Task: estimate the TPSS result for YAlIn2N4 (R-3m) (remark: doubtful: it includes the strain energy of another functional's geometry).
Answer: YIn3N4–YAl3N4 mixing energy (R-3m endmembers as reference) 74.61 meV per atom